Simulation summary

Compound, Case, Method, Remark, "Change in ionisation energy from the bare film (from the bulk band edge, mean of both faces) [eV]"
"substrate-free HfO2 film 8 cation layers thick, cut parallel to the (101) plane of the non-polar Pbcn crystal", "indexed with a = 4.9 Å, b = 5.7 Å, c = 5.2 Å, coverage of 2 H2O per 41 Å² on each surface", r2SCAN+rVV10, not checked against measurements; the bare film is only metastable; sensitive to the arrangement of H, -0.10
"slab model of the orthorhombic Pca21 Hf0.5Zr0.5O2 (111) surface (free-standing, 5 cation layers)", "polarization along c, alternating Hf and Zr planes, 2 F⁻ adsorbed on the positive surface and as many O replaced by F on the negative surface per 45 Å² cell", one-shot HSE06 on r2SCAN+rVV10 orbitals and geometries, not checked against measurements, -0.75
"theta-Al2O3 (001) slab model (space group C2/m, 6 cation layers, no substrate)", "orientation referred to a 11.8 Å × 2.9 Å × 5.6 Å cell, 2×1 periodic cell, after adsorption of 2 NH3 per 34 Å² on each face", r2SCAN+rVV10, not checked against measurements; sensitive to the arrangement of H, -4.01